Computed values

PBE+rVV10L run on diniobium carbide (Nb2C) (space group P-3m1), at p = 6 GPa finished: density of states within about 0.2 eV of the Fermi level = 0.458 states/eV per atom, mean Fermi velocity = 3.121 10⁵ m/s